Sr<sub>3</sub>Rh<sub>2</sub>Cu [R-3c], neutral V<sub>Cu</sub>, 24-atom host supercell, chemical potentials taken from the elemental phases; MACE-MPA-0 (machine-learned potential); formation energy E<sub>f</sub> 0.61 eV
LaAg<sub>6</sub>Al<sub>2</sub> [P4/mmm], neutral V<sub>La</sub>, 36 atoms/cell; r²SCAN; density of states within about 0.4 eV of the Fermi energy 0.399 states/eV per atom
Mg2Ge [P-62m], (10-10) surface, 18.5 Å film; rVV10; work function 3.82 eV
CaPtF6 [R-3], Sb substituting for Pt, 1 in 4; r²SCAN; total magnetic moment per cell 1 Bohr magnetons; largest on-site spin moment 0.240 Bohr magnetons
HfTiV<sub>3</sub>Mo<sub>2</sub> [C2/m]; PBEsol+DMFT; calculated energy band gap 0.00 eV
NbF4 [I4/mmm]; optPBE-vdW (remark: doubtful: the average over energy may be far from the value at the Fermi level itself, and can even change the other way); density of states within about 0.2 eV of the Fermi energy 0.655 states/eV per atom
arsenopyrite-type FeAsSe; PET-OMat-S (machine-learned potential); cell volume per atom 16.0 Å³/atom
Ba5AgZn4 [P4/mmm]; PET-OMat-S (machine-learned potential); isotropic shear modulus μ (Hill approximation) 13.78 GPa; Young's modulus (Voigt–Reuss–Hill average) 33.94 GPa; elastic stiffness coefficient c<sub>11</sub> 38.22 GPa; elastic stiffness coefficient c<sub>12</sub> 12.44 GPa; elastic stiffness coefficient c<sub>13</sub> 12.99 GPa; elastic stiffness coefficient c<sub>33</sub> 36.09 GPa
Cs<sub>2</sub>IrClBr<sub>5</sub> [I4mm], neutral Cl<sub>Br</sub> (site 2 of 2), 36 atoms/cell; r²SCAN; spin polarization ratio near the Fermi energy -49.59 %; total magnetic moment per cell 4 Bohr magnetons; largest on-site spin moment 0.591 Bohr magnetons
SnPt<sub>3</sub>S<sub>8</sub>, neutral V<sub>S</sub> (site 2 of 4) in a sheet, 36 atoms/cell; r²SCAN; E<sub>vac</sub> − E<sub>VBM</sub> 6.16 eV
Ca2MgAu [P4/mmm], neutral Ca-on-Mg antisite, 32-atom cell; r2SCAN+SOC; density of states within about 0.4 eV of the Fermi energy 0.638 states/eV per atom
YFe2BSi [I4mm], (100) surface, 3.7 Å film; GGA-PBEsol; total magnetic moment per atom 0.69 μB per atom
Ti<sub>2</sub>In<sub>2</sub>N [R-3m], neutral O<sub>i</sub>, 35-atom host supercell, chemical potentials taken from the elemental phases; DFT-LDA (remark: doubtful: it includes the strain energy of another functional's geometry); formation energy E<sub>f</sub> -3.40 eV
Mg<sub>3</sub>Y<sub>3</sub>PdCuGa [P3], neutral N<sub>i</sub>, 27 atoms/cell; HSE; density of states within about 0.4 eV of the Fermi energy 0.550 states/eV per atom
RuTlOCl<sub>4</sub>, S<sub>Cl</sub> in a sheet, 1-in-16 replacement; optPBE-vdW (remark: doubtful); work function 6.65 eV
BaSr<sub>3</sub>La<sub>4</sub>N<sub>4</sub>Se<sub>4</sub> [P1]; r²SCAN; ⟨d<sub>NN</sub>⟩ for Sr 2.713 angstrom
ZnPI [P2<sub>1</sub>/m]; rev-vdW-DF2; cell volume per atom 27.2 Å³/atom
Nb3B4 [C2/m], Zr substituting for Nb (7-fold site), 1 in 15; HSE; substitution energy E<sub>sub</sub> 0.07 eV
Ba8Pd3P [R-3m], Se substituting for P, 1 in 4; r²SCAN; density of states within about 0.4 eV of the Fermi energy 0.751 states/eV per atom
HfZrBi [I4mm], neutral V<sub>Bi</sub>, 27-atom host supercell, chemical potentials taken from the elemental phases; GGA-PBEsol; formation energy E<sub>f</sub> 3.21 eV
Mo<sub>2</sub>O<sub>2</sub>ICl<sub>7</sub> [P1]; r2SCAN+rVV10 (remark: doubtful: the cell and its end members may not have kept one structure); mixing energy relative to MoOCl<sub>4</sub> and MoOI<sub>4</sub> in the I4 structure 6.026 meV per atom
MgCd5ZnTe7 [R3m], neutral Te vacancy (site 7 of 7), 42-atom cell; HSE12s; calculated largest spacing between adjacent energy levels near the Fermi level 1.663 eV; calculated energy gap between occupied and unoccupied states 1.663 eV
HfAuAl (11-20) surface [P-6m2], 6.6 Å thick film; r²SCAN; avg. NN distance r<sub>NN</sub> 2.681 angstrom; film thickness measured between the outermost atomic centers 4.800 angstrom; shortest interatomic contact 2.520 angstrom
Ba3Pb5 [Cmcm], Ga substituting for Pb (11-fold site), 1 in 20; r²SCAN; substitution energy E<sub>sub</sub> 0.32 eV
GaAsO4 [C2221], (110) surface, 15.0 Å film; LAK; E<sub>vac</sub> − E<sub>VBM</sub> 9.00 eV
BaSrZnWO<sub>6</sub> [F-43m], neutral Zn<sub>Sr</sub>, 40-atom host supercell, chemical potentials taken from the elemental phases; r²SCAN (remark: doubtful: the cell's symmetry or starting geometry may have kept it from a lower structure); formation energy E<sub>f</sub> 7.41 eV
CaTi<sub>2</sub>Ir<sub>2</sub> (100) surface [I4/mmm], 8.4 Å thick film; BLYP; calculated energy band gap 0.00 eV
BaMgF4 [Cmcm], Au substituting for Mg, 1 in 4; HSE; lattice parameter a 4.309 angstrom; b lattice parameter 14.82 angstrom; length of lattice vector c 5.849 angstrom; average bond length at the dopant site (6 nearest neighbors) 2.293 angstrom; relative variation of the volume per atom 6.590 %
Zr<sub>2</sub>Ti<sub>4</sub>NbN<sub>7</sub> [R-3m]; HISS; density of states within about 0.4 eV of the Fermi energy 0.315 states/eV per atom
Cs2CoS2F [P-3m1], neutral S vacancy, 24-atom cell; GGA-PBEsol (remark: doubtful: the moment doesn't fit the electron count, so bands are partly filled on this k-mesh); total magnetic moment per cell 0.999 Bohr magnetons; largest on-site spin moment 0.280 Bohr magnetons
K<sub>2</sub>PdF<sub>6</sub> [P-3m1], neutral V<sub>F</sub>, 27-atom host supercell, chemical potentials taken from the elemental phases; HSE (remark: doubtful: it includes the strain energy of another functional's geometry); formation energy E<sub>f</sub> 2.37 eV
MgZr<sub>2</sub>Rh (110) surface [P4mm], 6.8 Å thick film; GGA-PBEsol; work function 3.88 eV